Calculated properties

r²SCAN predicts that PdGe(001)/Ge(111) interface with Ga substituted for Ge (areal density 1.2 × 10¹⁴ cm⁻²) (remark: an idealized interface; this method failed its lab check) has an energy with respect to the main interfacial site when replacing Ge in the germanium interior of 0.77 eV, an E(Ge site, 6th atomic layer of Ge) − E(main interface site) of 0.72 eV, an E(Ge site, 3rd atomic layer of Ge) − E(main interface site) of 0.59 eV, an E(Ge site, 1st atomic layer of Ge) − E(main interface site) of 0.45 eV, an impurity energy on the Ge sublattice in the first atomic plane of PdGe, referenced to the principal interfacial site of 0.08 eV and a site energy w.r.t. the main interface site (substituting for Ge, 4th PdGe atomic layer) of 0.00 eV.